DFT results

formula	symmetry	system	functional	mean atomic volume [Å³ per atom]
Si3GeSn2	P3m1	-1.5% biaxial strain in the (0001) plane	GFN1-xTB (tight binding)	25.3